Computed values

With HSE06 hybrid DFT, we obtain for a (001)-cut slab of YMnGe (about 14 Å thick (on the ordered crystal's own axes), with Mg for the outermost Y) (remark: doubtful) a vacuum work function of 3.52 eV.

With HSE06 hybrid DFT, we obtain for a (0001)-cut slab of RuIr2Co2 (about 10 Å thick (on the ordered crystal's own axes), with Cu for the outermost Ir) (remark: doubtful) a vacuum work function of 4.26 eV.

Calculations on the (100) surface of SrNi5P2 (Immm) (9.1 Å film) with DFT (PBEsol) yield a vacuum work function of 3.83 eV.

With DFT (PBEsol), we obtain for ZrNiGe(100) surface (No. 62) (9.8 Å film) a vacuum work function of 4.52 eV.

With optB88-vdW, we obtain for the (11-20) surface of AgInSn (R3m) (8.4 Å film) a vacuum work function of 4.21 eV.

Calculations on Au3Sn2Sb(001) surface (No. 15) (9.5 Å film) with HSE06 hybrid DFT yield a vacuum work function of 4.27 eV.

Calculations on the (100) surface of Ca2Pd2Bi (P4/mbm) (7.8 Å film) with HSE06 hybrid DFT (remark: doubtful) yield a vacuum work function of 2.84 eV.

Calculations on the (101) surface plane of FeIn2Se4 (iron diindium tetraselenide) (No. 121) (5.1 Å film) with DFT-LDA yield a vacuum work function of 5.03 eV.

With HISS, we obtain for a (100)-cut slab of BaCoSi2 (about 10 Å thick (on the ordered crystal's own axes), with La for the outermost Ba) a vacuum work function of 3.82 eV.

Calculations on the (100) surface of ScZrSi (P4/nmm) (12.0 Å film) with r2SCAN meta-GGA yield a vacuum work function of 3.40 eV.

Calculations on Y4CS3(100) surface (No. 139) (10.8 Å film) with r2SCAN+D3(BJ) yield a vacuum work function of 2.22 eV.

Calculations on TiPtAuCu(100) surface (No. 119) (9.7 Å film) with r2SCAN+SOC yield a vacuum work function of 4.99 eV.

With DFT (PBEsol), we obtain for the (311) surface of Pd3In (Pm-3m) (7.2 Å film) a vacuum work function of 4.66 eV.

With HSE06 hybrid DFT, we obtain for the (100) surface of Pt2CuGa (I4/mmm) (4.0 Å film) a vacuum work function of 4.96 eV.

With DFT-LDA, we obtain for Co6GaAl5(010) surface (No. 65) (12.0 Å film) a vacuum work function of 5.00 eV.

Calculations on V2CGe(11-20) surface (No. 160) (8.8 Å film) with r2SCAN meta-GGA yield a vacuum work function of 4.07 eV.

With rMS-RPBEl, we obtain for Hf2CoAu(010) surface (No. 11) (8.3 Å film) a vacuum work function of 3.90 eV.

With r2SCAN+SOC, we obtain for the (100) surface of CaAu2Zn5 (Immm) (9.5 Å film) a vacuum work function of 3.82 eV.

Calculations on YPd6Zn5(010) surface (No. 65) (12.3 Å film) with r2SCAN meta-GGA yield a vacuum work function of 4.38 eV.

With HSE06+D3(BJ), we obtain for a nanosheet of Hf2TiSe2Te4 (No. 12) (2 layers) a vacuum work function of 4.92 eV.

With HSE06 hybrid DFT, we obtain for the (11-20) surface of Nb3CrAl2C2 (P3m1) (4.6 Å film) a vacuum work function of 3.76 eV.

With DFT (PBEsol), we obtain for BaIn2Ga2(100) surface (No. 139) (7.1 Å film) a vacuum work function of 3.85 eV.

Calculations on La2GaAl5(010) surface (No. 38) (9.9 Å film) with DFT (PBEsol) yield a vacuum work function of 3.54 eV.

Calculations on TiPd2In(10-10) surface (No. 194) (11.4 Å film) with HSE06 hybrid DFT yield a vacuum work function of 4.28 eV.

Calculations on the (001) surface plane of VOF (vanadium(III) oxyfluoride) (No. 92) (12.1 Å film) with DFT (PBEsol) yield a vacuum work function of 3.39 eV.

Calculations on TlSe-type InGaSe2(100) surface (12.2 Å film) with r2SCAN meta-GGA yield a vacuum work function of 5.19 eV.

Calculations on a (110) film of Ca5PdAu4 (about 8 Å thick, with Cu for the outermost Au) with DFT (PBEsol) yield a vacuum work function of 2.91 eV.

With r2SCAN meta-GGA, we obtain for PdAgZnIn(110) surface (No. 216) (4.5 Å film) a vacuum work function of 4.20 eV.

Calculations on the (100) surface of PtCu3 (I4/mmm) (7.4 Å film) with WC yield a vacuum work function of 4.83 eV.

With HSE06 hybrid DFT, we obtain for CaCo2Si2N(100) surface (No. 139) (5.5 Å film) a vacuum work function of 4.33 eV.

Calculations on Sc2Pd2Ga(100) surface (No. 71) (8.5 Å film) with DFT (PBEsol) yield a vacuum work function of 4.17 eV.

With HSE06 hybrid DFT, we obtain for ThAsS(101) surface (No. 129) (7.2 Å film) a vacuum work function of 4.30 eV.